Computed values

KVF2Cl2 (P4/mmm, #123)
functional: GGA-PBEsol
electronic DOS in a window of about ±0.4 eV centered on the Fermi energy: 0.420 states/eV per atom
spin polarization around the Fermi energy: 99.99 %
max. atomic spin moment ms: 1.473 Bohr magnetons

YTlSSe (P6_3mc, #186)
functional: HSE
volume per atom: 28 Å3/atom

SrIr2O6 (P-31m)
functional: GGA-PBEsol
electronic DOS in a window of about ±0.4 eV centered on the Fermi energy: 0.719 states/eV per atom
spin polarization around the Fermi energy: 1.92 %
max. atomic spin moment ms: 0.277 Bohr magnetons

RuAl2 (I4/mmm), Cd substituting for Al, 1 in 32
functional: r²SCAN
substitution energy E_sub: 2.2 eV

Nb2ZnAl3 (P63/mmc), (10-10) surface, 4.4 Å film
functional: PET-MAD-S 1.6 (machine-learned potential)
surface energy γ: 1.9 J/m^2

ordered ZnS0.25Se0.25Te0.5 (Pmm2, #25), neutral S vacancy, 32-atom simulation cell, with respect to the elemental phases
functional: r²SCAN+D4
formation energy: 4.1 eV

LiH3SO (C2/m)
functional: RPA@r²SCAN
ΔEf: -0.9 eV/atom

Ca2ScIn3O8 (Cm, #8)
functional: GW (G0W0 from r²SCAN)
calculated energy band gap: 4.1 eV

ordered Ga0.75Al0.25P0.5Sb0.5 (Pmm2, #25), Hg dopant on a Ga site (site 2 of 3), x_Hg = 8.33%
functional: vdW-DF-cx
calculated energy of the lowest unoccupied state relative to the highest occupied state: 0.000 eV

BaPtZn3 (Cmc21)
functional: r²SCAN
cell length a: 4.364 angstrom
b-axis length: 12.26 angstrom
lattice parameter c: 8.176 angstrom
volumetric mass density: 8.027 g/cc
average nearest-neighbor distance: 2.675 angstrom
separation of the closest pair of atoms: 2.513 angstrom

SrLaPt2P2 (P-3m1, #164), neutral Pt vacancy, 24-atom simulation cell, with respect to the elemental phases
functional: r²SCAN
formation energy: 1.5 eV

V4CrIr5 (P4/mmm)
functional: PET-OMat-S (machine-learned potential)
Hill shear modulus: 123.7 GPa
Young's modulus (Voigt–Reuss–Hill average): 318.2 GPa
C11: 448.9 GPa
C12: 84.77 GPa
C13: 198.6 GPa
C33: 374.8 GPa